Computed values

Q: What does r2SCAN give for Al15Ca4 (space group R-3m, rhombohedral)?
A: The net moment is 0.00 μB per atom.

Q: What does r2SCAN give for Ga2Fe6B (space group Fm-3m, cubic)?
A: The theoretical band gap is 0.00 eV.

Q: What does r2SCAN give for a He interstitial in rock-salt SnAs (remark: in a cell of 16 atoms)?
A: The binding energy of one added He atom is -1.25 eV and the volume that one added He atom takes up is 53.7 Å³.

Q: What does r2SCAN give for CdRh24Co23As24 (space group Pm, monoclinic)?
A: The energy of formation is -0.22 eV per atom.

Task: estimate the r2SCAN result for AlFe (space group P4/mmm, tetragonal).
Answer: density 5.46 g/cm³, energy above competing phases 47 meV/atom, cohesive energy 4.33 eV/atom and states at Fermi level 0.50 per eV per atom
Experimentally, AlFe (Pm-3m) has a density of 5.56 g/cm³.

Q: What does the study of a defect (r²SCAN, against HSE06's band edges, with one trapped carrier's self-interaction removed) give for Zn on Ga's site in Ga3AlN4 (space group Pm)?
A: The dopant's formation energy in mid-gap is 1.45 eV.

Task: estimate the r2SCAN result for the (10-10) surface of Li4Ag4In (space group P-3m1).
Answer: work function 3.18 eV

Q: What does r2SCAN give for AgLa3N (space group Cmcm, orthorhombic)?
A: The volume is 26.3 Å³ per atom.